Simulation summary

compound  case  theory  remark  initial-state ΔBE(Ga 1s) vs. the Ga mean in the defect-free film [eV]  ΔE_B(Ga 1s, initial state) with respect to the same site in the defect-free cell [eV]
amorphous Ga-Zn mixed oxide with a molar Ga-to-Zn ratio of 5:1  Ga atom (bonded to 4 O; 3.60 Å from the defect) at interstitial H (charge -1; as a hydroxyl; nearest metals Ga at 2.3 Å, Ga at 2.3 Å, Zn at 3.0 Å, Ga at 3.0 Å and Ga at 3.1 Å)  r²SCAN  not checked against measurements; a learned potential made the glass; the structure isn't a minimum in HSE06; metals trap two of the electrons; without the cell's charged background, about 0.2 eV higher per unit of positive charge; with the core hole its sign may differ  -0.06  -0.15
amorphous In-Ga-Zn oxide (In:Ga:Zn = 1:2:1)  Ga atom (bonded to 4 O; 3.78 Å from the defect) at an O vacancy (charge 0; the missing O was bonded to 2 In, 1 Ga and 1 Zn; nearest metals Zn at 1.7 Å, In at 2.1 Å, In at 2.1 Å, Ga at 2.5 Å and In at 3.3 Å)  r²SCAN  not checked against measurements; a learned potential made the glass; with the core hole its sign may differ  -0.47  -0.27
amorphous In-Ga oxide (In:Ga = 1:5)  Ga atom (bonded to 4 O; 3.36 Å from the defect) at an O vacancy (charge +2; the missing O was bonded to 2 Ga; nearest metals Ga at 2.7 Å, Ga at 2.7 Å, Ga at 2.9 Å, Ga at 2.9 Å and Ga at 3.4 Å)  r²SCAN  not checked against measurements; a learned potential made the glass; includes a lasting rearrangement of the glass; without the cell's charged background, about 0.2 eV higher per unit of positive charge; with the core hole its sign may differ  -0.17  -0.24
amorphous InGaZnO_x (In/Ga/Zn molar ratio 5/1/6)  Ga atom (bonded to 4 O; 3.39 Å from the defect) at interstitial H (charge +1; as a hydroxyl; nearest metals In at 2.6 Å, In at 2.7 Å, In at 2.7 Å, Zn at 2.9 Å and Ga at 2.9 Å)  r²SCAN  not checked against measurements; a learned potential made the glass; includes a lasting rearrangement of the glass; without the cell's charged background, about 0.2 eV higher per unit of positive charge; with the core hole its sign may differ  -0.20  -0.24
amorphous Ga-Zn mixed oxide with a molar Ga-to-Zn ratio of 2:1  Ga atom (bonded to 4 O; 3.77 Å from the defect) at an O vacancy (charge +2; the missing O was bonded to 2 Ga and 1 Zn; nearest metals Ga at 2.0 Å, Ga at 2.3 Å, Zn at 2.5 Å, Ga at 3.1 Å and Ga at 3.4 Å)  r²SCAN  not checked against measurements; a learned potential made the glass; includes a lasting rearrangement of the glass; without the cell's charged background, about 0.2 eV higher per unit of positive charge; with the core hole its sign may differ  0.10  -0.12
amorphous In-Ga mixed oxide with a molar In-to-Ga ratio of 1:2  Ga atom (bonded to 4 O; to 6 O without the defect; 2.28 Å from the defect) at an O vacancy holding two H (charge 0; as two H on metals; the missing O was bonded to 3 Ga; nearest metals Ga at 1.9 Å, Ga at 2.3 Å, Ga at 2.7 Å, Ga at 3.0 Å and Ga at 3.3 Å)  r²SCAN  not checked against measurements; a learned potential made the glass; includes a lasting rearrangement of the glass; with the core hole its sign may differ  0.45  0.38
amorphous InGaZnO4 of low density (5.53 g/cm³)  Ga atom (bonded to 4 O; 2.80 Å from the defect) at interstitial H (charge +1; as a hydroxyl; nearest metals Zn at 2.4 Å, Ga at 2.7 Å, Zn at 2.8 Å, Ga at 2.8 Å and Zn at 2.9 Å)  r²SCAN  not checked against measurements; a learned potential made the glass; without the cell's charged background, about 0.2 eV higher per unit of positive charge; with the core hole its sign may differ  0.15  0.05
amorphous Ga-Zn mixed oxide with a molar Ga-to-Zn ratio of 1:2  Ga atom (bonded to 4 O and 1 H; to 4 O without the defect; 1.92 Å from the defect) at an O vacancy holding two H (charge +2; as one H on metal and a hydroxyl; the missing O was bonded to 2 Ga and 1 Zn; nearest metals Ga at 1.9 Å, Ga at 1.9 Å, Ga at 2.9 Å, Zn at 3.0 Å and Zn at 3.3 Å)  r²SCAN  not checked against measurements; a learned potential made the glass; without the cell's charged background, about 0.2 eV higher per unit of positive charge; with the core hole its sign may differ  0.79  0.31
amorphous In-Ga oxide (In:Ga = 2:1)  Ga atom (with a share of the trapped electrons; neighbours O at 1.84, 1.86 and 1.94 Å; nearest metal In at 2.58 Å; 1.94 Å from the defect) at an O vacancy holding one H (charge -1; as H on metal; the missing O was bonded to 2 In and 2 Ga; nearest metals In at 1.9 Å, Ga at 1.9 Å, Ga at 2.1 Å, In at 2.6 Å and Ga at 3.5 Å)  r²SCAN  not checked against measurements; a learned potential made the glass; metals trap two of the electrons, and in HSE06 such forms are almost never as stable as charge +1; without the cell's charged background, about 0.2 eV higher per unit of positive charge; with the core hole its sign may differ  0.12  -0.16
glassy Ga2O3  Ga atom (neighbours O at 1.93, 1.96, 1.96, 2.01 and 2.23 Å; H at 1.64 Å; nearest metal Ga at 2.90 Å; 1.64 Å from the defect) at interstitial H (charge -1; as H on metal; nearest metals Ga at 1.6 Å, Ga at 2.0 Å, Ga at 2.7 Å, Ga at 2.9 Å and Ga at 2.9 Å)  r²SCAN  not checked against measurements; a learned potential made the glass; usually not the lowest form at this charge; without the cell's charged background, about 0.2 eV higher per unit of positive charge; with the core hole its sign may differ  -0.41  -0.58
amorphous InGaZnO_x (In/Ga/Zn molar ratio 2/1/3)  Ga atom (bonded to 4 O; 3.30 Å from the defect) at interstitial H (charge -1; as a hydroxyl; nearest metals In at 2.5 Å, In at 2.5 Å, Zn at 2.9 Å, In at 2.9 Å and Zn at 3.0 Å)  r²SCAN  not checked against measurements; a learned potential made the glass; metals trap two of the electrons, and in HSE06 such forms are almost never as stable as charge +1; includes a lasting rearrangement of the glass; without the cell's charged background, about 0.2 eV higher per unit of positive charge; with the core hole its sign may differ  0.04  0.03
amorphous InGaZnO_x (In/Ga/Zn molar ratio 3/1/2)  Ga atom (bonded to 4 O; 3.94 Å from the defect) at interstitial H (charge -1; as a hydroxyl; nearest metals Ga at 2.4 Å, Ga at 2.5 Å, In at 2.6 Å, In at 2.7 Å and Zn at 3.2 Å)  r²SCAN  not checked against measurements; a learned potential made the glass; it may ionize in a larger cell; metals trap two of the electrons, and in HSE06 such forms are almost never as stable as charge +1; without the cell's charged background, about 0.2 eV higher per unit of positive charge; with the core hole its sign may differ  -0.06  -0.05
amorphous Ga-Zn mixed oxide with a molar Ga-to-Zn ratio of 1:1  Ga atom (with a share of the trapped electrons; neighbours O at 1.86 and 1.94 Å; H at 1.59 Å; nearest metal Zn at 2.39 Å; 1.39 Å from the defect) at an O vacancy with one H 2.4 Å away (charge -1; as H on metal; the missing O was bonded to 1 Ga and 2 Zn; the metals nearest to the vacant site are Ga at 1.4 Å, Zn at 1.6 Å, Zn at 1.7 Å, Ga at 3.3 Å and Ga at 3.4 Å)  r²SCAN  not checked against measurements; a learned potential made the glass; metals trap two of the electrons; without the cell's charged background, about 0.2 eV higher per unit of positive charge; with the core hole its sign may differ  0.38  0.20
amorphous InGaZnO_x (In/Ga/Zn molar ratio 1/1/4)  Ga atom (bonded to 4 O; 3.37 Å from the defect) at an O vacancy (charge +2; the missing O was bonded to 1 In, 1 Ga and 2 Zn; nearest metals Zn at 2.1 Å, Zn at 2.3 Å, Ga at 2.3 Å, In at 2.6 Å and Ga at 2.9 Å)  r²SCAN  not checked against measurements; a learned potential made the glass; without the cell's charged background, about 0.2 eV higher per unit of positive charge; with the core hole its sign may differ  0.51  0.33
amorphous In-Ga-Zn oxide (In:Ga:Zn = 1:1:2)  Ga atom (bonded to 4 O; 2.67 Å from the defect) at an O vacancy holding one H (charge +1; as H on metal; the missing O was bonded to 1 Ga and 3 Zn; nearest metals Zn at 1.8 Å, Zn at 1.8 Å, Zn at 2.2 Å, Ga at 2.7 Å and Zn at 3.3 Å)  r²SCAN  not checked against measurements; a learned potential made the glass; without the cell's charged background, about 0.2 eV higher per unit of positive charge; with the core hole its sign may differ  0.39  0.55
amorphous InGaZnO_x (In/Ga/Zn molar ratio 2/3/1)  Ga atom (bonded to 4 O; 3.50 Å from the defect) at an O vacancy holding two H (charge +2; as one H on metal and a hydroxyl; the missing O was bonded to 1 In and 2 Ga; nearest metals Ga at 1.9 Å, In at 2.1 Å, Ga at 2.5 Å, In at 3.1 Å and Ga at 3.5 Å)  r²SCAN  not checked against measurements; a learned potential made the glass; without the cell's charged background, about 0.2 eV higher per unit of positive charge; with the core hole its sign may differ  -0.08  0.02
amorphous In-Ga-Zn oxide (In:Ga:Zn = 1:4:1)  Ga atom (bonded to 5 O; to 4 O without the defect; 1.63 Å from the defect) at an O vacancy (charge +2; the missing O was bonded to 2 Ga and 1 Zn; nearest metals Ga at 1.6 Å, Ga at 2.4 Å, Zn at 2.7 Å, Ga at 3.0 Å and Ga at 3.5 Å)  r²SCAN  not checked against measurements; a learned potential made the glass; includes a lasting rearrangement of the glass; without the cell's charged background, about 0.2 eV higher per unit of positive charge; with the core hole its sign may differ  0.64  0.78
amorphous In-Ga mixed oxide with a molar In-to-Ga ratio of 3:1  Ga atom (bonded to 4 O; 2.79 Å from the defect) at interstitial H (charge -1; as H on metal; nearest metals In at 1.8 Å, In at 1.9 Å, Ga at 2.8 Å, In at 3.1 Å and In at 3.4 Å)  r²SCAN  not checked against measurements; a learned potential made the glass; usually not the lowest form at this charge; without the cell's charged background, about 0.2 eV higher per unit of positive charge; with the core hole its sign may differ  0.16  -0.04
amorphous In-Ga-Zn oxide (In:Ga:Zn = 1:3:6)  Ga atom (bonded to 4 O; 3.79 Å from the defect) at an O vacancy (charge +2; the missing O was bonded to 2 Ga and 1 Zn; nearest metals Ga at 1.8 Å, Zn at 1.9 Å, Ga at 2.7 Å, In at 3.1 Å and Zn at 3.1 Å)  r²SCAN  not checked against measurements; a learned potential made the glass; without the cell's charged background, about 0.2 eV higher per unit of positive charge; with the core hole its sign may differ  0.09  -0.17
amorphous InGaZnO_x (In/Ga/Zn molar ratio 1/3/2)  Ga atom (bonded to 5 O; 3.31 Å from the defect) at interstitial H (charge -1; as H on metal; nearest metals Ga at 1.6 Å, Zn at 1.8 Å, Ga at 3.1 Å, In at 3.2 Å and Ga at 3.3 Å)  r²SCAN  not checked against measurements; a learned potential made the glass; usually not the lowest form at this charge; without the cell's charged background, about 0.2 eV higher per unit of positive charge; with the core hole its sign may differ  0.06  0.12
amorphous InGaZnO_x (In/Ga/Zn molar ratio 2/1/2)  Ga atom (bonded to 5 O; 3.03 Å from the defect) at interstitial H (charge -1; as a hydroxyl; nearest metals Zn at 2.6 Å, Zn at 2.7 Å, In at 2.7 Å, Ga at 3.0 Å and Zn at 3.2 Å)  r²SCAN  not checked against measurements; a learned potential made the glass; it may ionize in a larger cell; metals trap two of the electrons, and in HSE06 such forms are almost never as stable as charge +1; includes a lasting rearrangement of the glass; without the cell's charged background, about 0.2 eV higher per unit of positive charge; with the core hole its sign may differ  -0.12  0.02
amorphous Ga-Zn mixed oxide with a molar Ga-to-Zn ratio of 1:5  Ga atom (bonded to 4 O; 3.03 Å from the defect) at an O vacancy (charge 0; the missing O was bonded to 1 Ga and 3 Zn; nearest metals Zn at 1.4 Å, Zn at 1.8 Å, Zn at 1.9 Å, Ga at 3.0 Å and Zn at 3.4 Å)  r²SCAN  not checked against measurements; a learned potential made the glass; includes a lasting rearrangement of the glass; with the core hole its sign may differ  0.14  0.10
amorphous In-Ga-Zn oxide (In:Ga:Zn = 3:2:1)  Ga atom (bonded to 4 O; 3.26 Å from the defect) at an O vacancy holding one H (charge +1; as H on metal; the missing O was bonded to 2 In, 1 Ga and 1 Zn; nearest metals Ga at 1.8 Å, Zn at 2.1 Å, In at 2.2 Å, In at 2.5 Å and In at 3.4 Å)  r²SCAN  not checked against measurements; a learned potential made the glass; without the cell's charged background, about 0.2 eV higher per unit of positive charge; with the core hole its sign may differ  0.08  0.03